Calculated properties

Calculations on NbCrMn4 [F-43m] with r²SCAN yield a Nb 4d PDOS per atom integrated over occupied states of 4.5, a niobium 4d band centre (filled states only, Fermi level at zero) of -2.24 eV, a Cr 3d PDOS per atom integrated over occupied states of 4.9, a chromium 3d band centre (filled states only, Fermi level at zero) of -2.20 eV, a Mn 3d PDOS per atom integrated over occupied states of 5.8 and a manganese 3d band centre (filled states only, Fermi level at zero) of -2.61 eV.